Calculated properties

neighbouring Nb_Mo + C_S defect pair in a free-standing 2H-MoS2 monolayer
functional: r2SCAN+rVV10
remark: a lower bound, as the guest's own compounds aren't counted; not checked against measurements
formation energy when neutral (Mo-rich, with Nb from bcc Nb and C from graphite): 2.10 eV
formation energy when neutral (S-rich, with Nb from bcc Nb and C from graphite): 0.71 eV